Simulation summary

VPtSe4, 2D slab by DFT-r2SCAN => computed width of the largest electronic gap close to E_F 0.631 eV, computed HOMO-LUMO energy gap ΔE_HL 0.631 eV